Simulation summary

Task: estimate the r²SCAN result for Ba3Ag4Al4 in I-43m.
Answer: per-atom electron population of the occupied Ba(5p) states 6.0, band center ε_5p − E$_{F}$ of occupied Ba states -14.07 eV, per-atom electron population of the occupied Ag(4d) states 9.8, band center ε_4d − E$_{F}$ of occupied Ag states -5.32 eV, per-atom electron population of the occupied Al(3p) states 2.8 and band center ε_3p − E$_{F}$ of occupied Al states -2.52 eV

Q: What does r²SCAN give for YPd$_{4}$As$_{2}$ in P4$_{2}$/mnm, tetragonal?
A: The per-atom electron population of the occupied As(4p) states is 3.6 and the band center ε_4p − E$_{F}$ of occupied As states is -4.36 eV.

Q: What does r2SCAN+U give for BaFe(SeO$_{4}$)$_{2}$ in P$\bar{1}$, triclinic?
A: The per-atom electron population of the occupied Ba(5p) states is 6.0, the mean energy of the filled barium 5p states measured from the valence band edge is -12.34 eV, the per-atom electron population of the occupied Fe(3d) states is 6.1, the mean energy of the filled iron 3d states measured from the valence band edge is -3.32 eV, the per-atom electron population of the occupied Se(4p) states is 1.4 and the mean energy of the filled selenium 4p states measured from the valence band edge is -7.35 eV.

Task: estimate the r2SCAN+rVV10 result for Ca$_{6}$Sb$_{2}$PS in P2$_{1}$/c, monoclinic.
Answer: per-atom electron population of the occupied Sb(5s) states 1.8, band center ε_5s − E$_{F}$ of occupied Sb states -9.54 eV, per-atom electron population of the occupied Sb(5p) states 4.9, band center ε_5p − E$_{F}$ of occupied Sb states -2.61 eV, per-atom electron population of the occupied P(3p) states 5.0 and band center ε_3p − E$_{F}$ of occupied P states -2.75 eV

Q: What does r²SCAN give for La$_{4}$RhSi in C2/c, monoclinic?
A: The per-atom electron population of the occupied Si(3p) states is 2.9 and the band center ε_3p − E$_{F}$ of occupied Si states is -1.86 eV.

Q: What does r²SCAN give for LiSrPu$_{2}$N$_{4}$ in Cmcm, orthorhombic?
A: The per-atom electron population of the occupied Pu(6d) states is 1.8, the band center ε_6d − E$_{F}$ of occupied Pu states is -3.25 eV, the per-atom electron population of the occupied Pu(5f) states is 4.9, the band center ε_5f − E$_{F}$ of occupied Pu states is -1.73 eV, the per-atom electron population of the occupied N(2p) states is 4.0 and the band center ε_2p − E$_{F}$ of occupied N states is -2.75 eV.

Task: estimate the r2SCAN+rVV10 result for C$_{12}$H$_{10}$N$_{4}$O$_{6}$ in C2/c, monoclinic.
Answer: per-atom electron population of the occupied C(2p) states 2.7, mean energy of the filled carbon 2p states measured from the valence band edge -5.11 eV, per-atom electron population of the occupied H(1s) states 0.7, mean energy of the filled hydrogen 1s states measured from the valence band edge -5.27 eV, per-atom electron population of the occupied O(2p) states 4.4 and mean energy of the filled oxygen 2p states measured from the valence band edge -3.48 eV

Task: estimate the r²SCAN result for cubic AgF6Fr2Ga in Fm-3m.
Answer: per-atom electron population of the occupied F(2p) states 5.7 and mean energy of the filled fluorine 2p states measured from the valence band edge -2.69 eV